As2 Hf2 Mn1 [Cm]; r²SCAN (remark: doubtful); enthalpy of mixing ΔH_mix from the C2/m end members Mn3As2 and Hf3As2 -81.19 meV/atom